Calculated properties

Formula, Case, Method, Remark, Initial-state ΔBE(In 1s) vs. the In mean in the defect-free film [eV], Initial-state In 1s core-level binding energy shift relative to the same atom in the defect-free structure [eV]
low-density non-crystalline InGaZnO₄ (mass density 5.24 g/cm³), "In atom (bonded to 5 O; 3.28 Å from the defect) at an O vacancy (charge 0; the missing O was bonded to 1 In, 1 Ga and 1 Zn; nearest metals Ga at 1.5 Å, Zn at 1.7 Å, In at 2.3 Å, Zn at 3.0 Å and Zn at 3.2 Å)", r2SCAN, not checked against measurements; a learned potential made the glass; the structure isn't a minimum in HSE06; with the core hole its sign may differ, 0.09, -0.11